Simulation summary

[LDA] orthorhombic SrAuSn2 in Cmcm (remark: doubtful: it includes the strain energy of another functional's geometry): formation energy per atom = -0.62 eV/atom
[BEEF-vdW] triclinic Hf3PtSe8 in P1, P1 ordered phase (remark: doubtful: it includes the strain energy of another functional's geometry): formation energy per atom = -1.01 eV/atom
[optB88-vdW] trigonal IrAgCu2Al4 in P3m1 (remark: doubtful: it includes the strain energy of another functional's geometry): formation energy per atom = -0.37 eV/atom
[GGA-PBEsol] monoclinic Zn3Hg5Se4Te4 in Cm, ordered P1 structure with 50% unlike-atom pairs: formation energy per atom = -0.26 eV/atom
[r2SCAN-L] MgPd3Cu2 in P-3m1: formation energy per atom = -0.36 eV/atom
[HSE] rhombohedral CuCrTe2 in R-3m: formation energy per atom = -0.32 eV/atom
[LDA] cubic Mo3Zn in Pm-3n: formation energy per atom = 0.00 eV/atom
[RPA@r2SCAN] rhombohedral Ti2V3Fe in R-3m: formation energy per atom = -0.13 eV/atom
[rev-vdW-DF2] trigonal W3S4Se2 in P3m1: formation energy per atom = -0.81 eV/atom
[r2SCAN+rVV10] Y3Ni4Ge4 in Immm (remark: doubtful: it includes the strain energy of another functional's geometry): formation energy per atom = -0.78 eV/atom
[r²SCAN] tetragonal MnFe2Pt2Pd in P4/mmm: formation energy per atom = -0.36 eV/atom
[rev-vdW-DF2] trigonal W2Ti2Se3Te5 in P3m1: formation energy per atom = -0.49 eV/atom
[PBEsol+D3(BJ)] In8Bi2AsP3 in Pm (remark: doubtful: it includes the strain energy of another functional's geometry): formation energy per atom = -0.01 eV/atom
[rVV10] scheelite-type CaMoO4 in I41/a: formation energy per atom = -2.76 eV/atom; vs measured: formation enthalpy = -369.5 kcal/mol (298 K)
[SCAN+rVV10] trigonal TlNiScF6 in P312: formation energy per atom = -3.08 eV/atom
[optB86b-vdW] tetragonal NiCu4Al2 in I4mm (remark: doubtful: it includes the strain energy of another functional's geometry): formation energy per atom = -0.05 eV/atom
[GGA-PBEsol] tetragonal Sr4PBiSe in I4mm: formation energy per atom = -1.03 eV/atom
[GGA-PBEsol] tetragonal SnPb4S2Te3 in I4mm: formation energy per atom = -0.38 eV/atom
[rev-vdW-DF2] Hf2ZrSnSe8 in C2/m: formation energy per atom = -1.05 eV/atom
[HSE] orthorhombic MgAl2O4 in Cmce: formation energy per atom = -3.01 eV/atom; vs measured: MgAl2O4 (Fd-3m): formation enthalpy = -548.76 kcal/mol (298 K)
[SevenNet-0 (machine-learned potential)] monoclinic Ga4P3F3 in Cm: formation energy per atom = -1.14 eV/atom
[GGA-PBEsol] orthorhombic Ni2Cu7 in Immm: formation energy per atom = 0.01 eV/atom
[r²SCAN] tetragonal Ni9GeSb2 in P4/mmm: formation energy per atom = -0.13 eV/atom
[r²SCAN] monoclinic Co2Nb3Ge4 in C2/m (remark: doubtful: it includes the strain energy of another functional's geometry): formation energy per atom = -0.21 eV/atom